{"compound": "Cs2Cu2Cd2Se3S", "space_group": "Cm", "method": "r²SCAN", "remark": "doubtful: the cell and its end members may not have kept one structure", "ΔH_mix relative to CsCuCdSe2 (Cmme) and CsCuCdS2 (Cmme) [meV/atom]": 1.448}